First-principles data

HSE06 on r2SCAN geometries gives an In atom (bonded to 6 O at 2.10 to 2.44 Å) in amorphous InGaZnO4 (cooled at 3 K/ps) (defect-free, quenched sample 4) (remark: such values missed their lab check, which had only other elements; a learned potential made the glass) a QCC C_Q for In-115 of 346 MHz.
r2SCAN with semicore states predicts that an In atom (bonded to 6 O at 2.07 to 2.43 Å) in amorphous oxide with a metal composition of In:Ga:Zn = 4:1:1 (pristine, quenched model 1) (remark: such values missed their lab check, which had only other elements; a learned potential made the glass) has a QCC C_Q for In-115 of 275 MHz.
r²SCAN predicts that an In atom (bonded to 5 O; 3.16 Å from the defect) at an O vacancy holding two H (charge 0; as two H on metals; the missing O was bonded to 4 In; nearest metals In at 2.1 Å, In at 2.4 Å, In at 2.7 Å, In at 2.8 Å and In at 3.5 Å) in In2O3 with an amorphous structure (remark: such values missed their lab check, which had only other elements; a learned potential made the glass; includes a lasting rearrangement of the glass) has a QCC C_Q for In-115 of 254 MHz and a quadrupolar asymmetry parameter η_Q of 0.47.
HSE06 on r2SCAN geometries gives an In atom (bonded to 4 O; 3.13 Å from the defect) at an O vacancy (charge +2; the missing O was bonded to 2 In and 1 Zn; nearest metals In at 2.2 Å, Zn at 2.4 Å, In at 2.4 Å, In at 3.1 Å and Zn at 3.2 Å) in amorphous oxide with a metal composition of In:Ga:Zn = 2:1:1 (remark: such values missed their lab check, which had only other elements; a learned potential made the glass) a QCC C_Q for In-115 of -207 MHz.
r²SCAN predicts that an In atom (neighbours O at 2.00, 2.10, 2.12 and 2.21 Å; H at 1.96 Å; nearest metal In at 3.05 Å; 1.96 Å from the defect) at an O vacancy holding one H (charge +1; as H on metal; the missing O was bonded to 4 In; nearest metals In at 2.2 Å, In at 2.2 Å, In at 2.3 Å, In at 2.3 Å and In at 3.4 Å) in amorphous In-Ga-Zn oxide (In:Ga:Zn = 10:1:1) (remark: such values missed their lab check, which had only other elements; a learned potential made the glass) has a QCC C_Q for In-115 of 214 MHz and a quadrupolar asymmetry parameter η_Q of 0.69.
LAK on r2SCAN geometries predicts that an In atom (bonded to 6 O; to 5 O without the defect; 2.60 Å from the defect) at interstitial H (charge -1; as a hydroxyl; nearest metals In at 2.6 Å, In at 2.6 Å, Ga at 2.7 Å, Zn at 2.8 Å and In at 3.1 Å) in amorphous oxide with a metal composition of In:Ga:Zn = 3:1:2 (remark: such values missed their lab check, which had only other elements; a learned potential made the glass; it may ionize in a larger cell; metals trap two of the electrons, and in HSE06 such forms are almost never as stable as charge +1) has a QCC C_Q for In-115 of 124 MHz.